First-principles data

According to DD-r2SCANH with spin-orbit coupling, Cs2MgSiO4 (I-4) has a DD-r2SCANH minimum direct gap minus fundamental gap of 0.00 eV.

At the DD-r2SCANH with spin-orbit coupling level, MoO3 (R3c) shows a DD-r2SCANH minimum direct gap minus fundamental gap of 0.08 eV.